First-principles data

formula; symmetry; theory; result
LaAgCuAl3; P-6m2, No. 187; DFT (r2SCAN); "ρ 5.781 g/cc; mean distance to the closest neighbouring atom 2.730 Å; unit-cell edge length a 5.540 Å; cell length c 4.228 Å; mean Al-site bond distance (CN = 8) 2.710 Å"
ScPdCu3Ni; R3m, No. 160; DFT (PBEsol); "polycrystalline longitudinal sound velocity 5.506 km s⁻¹; transverse elastic wave velocity in the polycrystal 2.922 km s⁻¹; θ_D^el 413.8 K"